DFT results

* amorphous In-Ga oxide (In:Ga = 2:1), O atom (bonded to 2 In and 2 Ga; 3.76 Å from the defect) at an O vacancy (charge +2; the missing O was bonded to 2 In and 1 Ga; nearest metals Ga at 2.0 Å, In at 2.2 Å, In at 2.6 Å, In at 3.0 Å and Ga at 3.4 Å): r²SCAN (remark: such values missed their lab check; a learned potential made the glass) NQCC C_Q for ¹⁷O 3.90 MHz, η_Q 0.74
* indium gallium oxide (amorphous, 1 In per 5 Ga), O atom (bonded to 2 In and 2 Ga; 3.27 Å from the defect) at interstitial H (charge +1; as a hydroxyl; nearest metals Ga at 2.3 Å, Ga at 2.5 Å, In at 2.5 Å, Ga at 2.6 Å and Ga at 3.0 Å): r²SCAN (remark: such values missed their lab check; a learned potential made the glass) NQCC C_Q for ¹⁷O 3.87 MHz, η_Q 0.30
* amorphous Ga-Zn oxide (Ga:Zn = 1:2), O atom (bonded to 2 Ga and 1 Zn at 1.84 to 1.89 Å), defect-free, quenched sample 4: LAK on r2SCAN geometries (remark: such values missed their lab check; a learned potential made the glass) NQCC C_Q for ¹⁷O 4.64 MHz
* amorphous In-Ga-Zn-O (In:Ga:Zn = 1:4:1), O atom (bonded to 1 In and 2 Ga at 1.85 to 2.00 Å), defect-free, quenched sample 3: LAK on r2SCAN geometries (remark: such values missed their lab check; a learned potential made the glass) NQCC C_Q for ¹⁷O 5.38 MHz
* indium zinc oxide (amorphous, 2 In per 1 Zn), O atom (bonded to 3 In and 1 Zn; 3.36 Å from the defect) at an O vacancy with one H 3.8 Å away (charge -1; as H on metal; the missing O was bonded to 3 In and 1 Zn; the metals nearest to the vacant site are Zn at 1.8 Å, In at 1.8 Å, In at 2.2 Å, Zn at 2.9 Å and In at 3.2 Å): HSE06 on r2SCAN geometries (remark: such values missed their lab check; a learned potential made the glass; it may ionize in a larger cell; metals trap two of the electrons, and in HSE06 such forms are almost never as stable as charge +1) NQCC C_Q for ¹⁷O 3.97 MHz
* amorphous In-Ga-Zn-O (In:Ga:Zn = 2:3:1), O atom (bonded to 2 Ga and 1 Zn; 2.56 Å from the defect) at interstitial H (charge -1; as a hydroxyl; nearest metals Ga at 2.3 Å, Zn at 2.5 Å, Zn at 2.8 Å, Ga at 2.9 Å and In at 2.9 Å): HSE06 on r2SCAN geometries (remark: such values missed their lab check; a learned potential made the glass; it may ionize in a larger cell; metals trap two of the electrons, and in HSE06 such forms are almost never as stable as charge +1) NQCC C_Q for ¹⁷O 4.87 MHz
* indium gallium oxide (amorphous, 1 In per 2 Ga), O atom (neighbours Ga at 1.78 Å (which has 3 O), Ga at 1.88 Å (5 O), Ga at 2.01 Å (5 O); 2.45 Å from the defect) at an O vacancy holding one H (charge +1; as H on metal; the missing O was bonded to 2 Ga; nearest metals Ga at 1.8 Å, Ga at 2.0 Å, Ga at 2.7 Å, In at 3.3 Å and In at 3.6 Å): HSE06 on r2SCAN geometries (remark: such values missed their lab check; a learned potential made the glass) NQCC C_Q for ¹⁷O 4.36 MHz, η_Q 0.62
* amorphous Ga-Zn oxide (Ga:Zn = 1:1), O atom (bonded to 1 Ga and 2 Zn; 3.32 Å from the defect) at an O vacancy holding one H (charge -1; as H on metal; the missing O was bonded to 1 Ga and 3 Zn; nearest metals Ga at 1.8 Å, Zn at 2.6 Å, Zn at 2.6 Å, Zn at 2.7 Å and Ga at 2.8 Å): LAK on r2SCAN geometries (remark: such values missed their lab check; a learned potential made the glass; metals trap two of the electrons; includes a lasting rearrangement of the glass) NQCC C_Q for ¹⁷O 4.52 MHz
* amorphous In-Ga-Zn-O (In:Ga:Zn = 2:1:3), O atom (bonded to 2 In and 2 Zn; 2.68 Å from the defect) at an O vacancy (charge 0; the missing O was bonded to 2 In and 2 Zn; nearest metals In at 1.6 Å, Zn at 1.8 Å, In at 2.3 Å, Zn at 2.5 Å and Zn at 3.4 Å): r²SCAN (remark: such values missed their lab check; a learned potential made the glass) NQCC C_Q for ¹⁷O -1.31 MHz, η_Q 0.72
* amorphous Ga-Zn oxide (Ga:Zn = 2:1), O atom (bonded to 2 Ga and 1 Zn; 2.58 Å from the defect) at an O vacancy holding two H (charge 0; as two H on metals; the missing O was bonded to 2 Ga and 1 Zn; nearest metals Ga at 1.7 Å, Zn at 1.8 Å, Ga at 2.1 Å, Ga at 3.0 Å and Ga at 3.3 Å): r²SCAN (remark: such values missed their lab check; a learned potential made the glass) NQCC C_Q for ¹⁷O 5.53 MHz, η_Q 0.40
* amorphous In-Ga-Zn oxide (In:Ga:Zn = 1:3:6), O atom (bonded to 1 Ga and 2 Zn; to 1 Ga and 3 Zn without the defect; 3.93 Å from the defect) at an O vacancy with one H 2.3 Å away (charge -1; as H on metal; the missing O was bonded to 1 Ga and 3 Zn; the metals nearest to the vacant site are Ga at 1.5 Å, Zn at 1.7 Å, Zn at 1.7 Å, Zn at 2.6 Å and In at 3.4 Å): HSE06 on r2SCAN geometries (remark: such values missed their lab check; a learned potential made the glass; metals trap two of the electrons, and in HSE06 such forms are almost never as stable as charge +1) NQCC C_Q for ¹⁷O 4.30 MHz
* indium gallium oxide (amorphous, 1 In per 1 Ga), O atom (bonded to 2 In and 1 Ga; to 2 In and 2 Ga without the defect; 1.82 Å from the defect) at an O vacancy with one H 3.0 Å away (charge +1; as H on metal; the missing O was bonded to 2 In and 2 Ga; the metals nearest to the vacant site are In at 2.2 Å, Ga at 2.4 Å, Ga at 2.4 Å, In at 2.8 Å and Ga at 3.4 Å): r²SCAN (remark: such values missed their lab check; a learned potential made the glass) NQCC C_Q for ¹⁷O 5.60 MHz, η_Q 0.50
* amorphous In-Ga-Zn oxide (In:Ga:Zn = 3:2:1), O atom (bonded to 2 In and 1 Ga; to 2 In and 2 Ga without the defect; 2.76 Å from the defect) at an O vacancy (charge 0; the missing O was bonded to 1 In, 1 Ga and 1 Zn; nearest metals Zn at 1.6 Å, Ga at 1.6 Å, In at 2.2 Å, Ga at 3.2 Å and Ga at 3.7 Å): HSE06 on r2SCAN geometries (remark: such values missed their lab check; a learned potential made the glass) NQCC C_Q for ¹⁷O -3.50 MHz